* reaction Ir(EtCp)(cod)* → Ir(EtCp)* + cod* on Ir(111) precovered with 3.7 NH per nm², 1.61 nm² cell, cod: 1,5-cyclooctadiene: optB88-vdW//rev-vdW-DF2 (remark: the same calculation in rev-vdW-DF2 missed its lab check on clean surfaces' barriers; the layer has a lower arrangement that the search missed; the search may have missed a lower arrangement of the layer; only an estimate, as no saddle converged; DFT didn't follow the whole path) transition-state energy relative to the adsorbed reactant 2.27 eV, apparent activation energy relative to the gas-phase reactant 0.92 eV
* gaseous Ga(NEtMe)3, name: tris(ethylmethylamido)gallium: binary-encounter-Bethe (BEB) theory on Hartree-Fock orbitals with an ωB97M-V threshold (remark: this method missed its lab check) σ_max (total electron-impact ionization) 33.4 Å²
* a-SiO₂ (4.1 OH/nm²), band of the skeletal bend at N bonded to two C and Hf (mixed with the skeletal bend at Hf bonded to N and four O; one mode per cell) at the reacting site after the step O-H* + (O)2Hf(NEtMe)2* → (O)3Hf(NEtMe)* + HNEtMe (earlier: Hf(NEtMe)4 binds at O-H and loses NEtMe as HNEtMe, then the grafted group loses NEtMe as HNEtMe to another O-H), 1.5 nm² cell: r²SCAN+rVV10 (remark: such values missed their lab check in r2SCAN+rVV10; one small patch, and a learned potential made the glass; the product may have lower forms) harmonic frequency 431 cm-1, harmonic frequency with H replaced by D 385 cm-1
* a-In-Zn-O (cation ratio In:Zn = 1:1), O atom (neighbours Zn at 2.04 Å (which has 5 O), In at 2.11 Å (6 O), In at 2.18 Å (3 O), In at 2.23 Å (6 O); 3.4 Å from the defect) at an O vacancy (charge 0; the missing O was bonded to 2 In and 2 Zn; nearest metals In at 1.4 Å, Zn at 1.7 Å, In at 2.6 Å, Zn at 2.7 Å and Zn at 3.0 Å): HSE06 ΔSCF on r²SCAN geometries (remark: not checked against measurements; a learned potential made the glass; it may ionize in a larger cell) O 1s core-level shift (CLS) from the mean O binding energy in the pristine film -0.04 eV
* zinc-blende GaP, Cd_Ga-O_P pair, charge -1, spin 1/2, about C3v symmetry, nucleus: Ga with 4 P at 2.36 to 2.37 Å, 7.9 Å from the atom with the most spin, mean of 6 alike: HSE06 (remark: this charge is never the stable one; probably depends on the cell's size; rough, as it's sensitive to the k-mesh; the isotropic part lacks core polarization) ⁶⁹Ga isotropic hyperfine coupling 40.2 MHz, b(⁶⁹Ga) (axial hf term, A∥ = a + 2b) 0.87 MHz
* additional B atom in a-Ti₃₇Al₂₇C₃₆, in one cell, at the highest saddle of the easiest endless path, with nearby atoms Al 2.06, Al 2.10, Ti 2.20, Al 2.31 Å away, without zero-point energy: RPBE on rescaled r²SCAN geometries (remark: not checked against measurements; for H in metallic glasses such barriers are mostly above the measured ones; a learned potential made the glass) activation energy of permeation per atom, relative to α-rhombohedral B 1.52 eV
* cubic Os-Al compound OsAl (space group Pm-3m), iodine trapped by the osmium vacancy, I next to 8 Al and 6 Os, including the vacancy's formation, I taken from I2 gas, removed Os referred to the pure element: r2SCAN (remark: not checked against measurements) dissolution energy neglecting zero-point vibrations 4.50 eV, dissolution energy including zero-point vibrational energy 4.52 eV
* α-Al2O3 (space group R-3c), Rh on Al's site, charge -1, spin 1/2, about C1 symmetry, nucleus: O with 4 Al at 1.81 to 2.01 Å, 4.27 Å from the atom with the most spin: r²SCAN on HSE06 geometries (remark: in a test radical the isotropic part was over 25% off the all-electron value) ¹⁷O isotropic hyperfine coupling constant -5.07 MHz, ¹⁷O anisotropic hfi parameter (A∥ − a)/2 -0.71 MHz
* aqueous conversion of [CuI2(H2O)3] (square pyramidal, doublet) to [CuI2(H2O)4] (octahedral, doublet), balanced by liquid water: ωB97M-V/SMD//B3LYP-D4 with 12 explicit outer waters and a learned potential's vibrations (remark: not checked against measurements; unsure by about 10 kJ/mol) standard Gibbs energy difference (products − reactants) at 25 °C 14.0 kJ/mol
* H-passivated Ge(111) surface with one H bonded to each top-layer Ge, those unreacted Ge-H bonds that were held in place (4 per cell) around the step Ge-H* + Hf(NMe2)4 → Ge-Hf(NMe2)3* + HNMe2, 1.2 nm² cell: finite-field PBEsol (remark: not checked against measurements; the product may have lower forms; each bond is taken as a local mode) total integrated IR intensity of their stretching bands after the step (out-of-plane polarization) 84 km/mol
* gaseous As2H4, name: diarsane: G0W0@ωB97X-D3(BJ)//ωB97X-D3(BJ) (remark: not checked against measurements) ionization energy of occupied level 7, counted from the highest, degenerate levels grouped 21.1 eV
* O vacancy that has trapped two H in amorphous In–Ga oxide of composition In:Ga = 1:2, mean over sites: HSE06 (relaxed in HSE06) + transition-state theory with r²SCAN prefactors (remark: a learned potential made the glass; not checked against measurements; only 4 of 8 sites gave a value; a larger cell would probably lower r2SCAN's barrier at some sites) log10 hop frequency per second over the lowest barrier taking two H bonded to metals to H₂, charge 0, 100 °C -7.7, log10 hop frequency per second over the lowest barrier taking two H bonded to metals to H₂, charge 0, 250 °C -1.6, log10 hop frequency per second over the lowest barrier taking two H bonded to metals to H₂, charge 0, 400 °C 1.8